Computed values

formula	symmetry	case	method	H–P bond length at the defect [Å]
4H-SiC	P63mc	P on Si's site next to interstitial H, 4H polytype, charge 0, Cs symmetry	RPBE at r2SCAN's lattice	1.624